First-principles data

Crystal  Symmetry  Case  Method  Result
WIr3  Pm-3m  -  GGA-PBEsol  B0 385 GPa
cubic dipotassium sulfide (K2S)  Fm-3m  +3% strain along [111], no Poisson relaxation  GGA-PBEsol  strain energy 2.649 meV atom⁻¹; uniaxial normal stress (compression negative) 0.883 GPa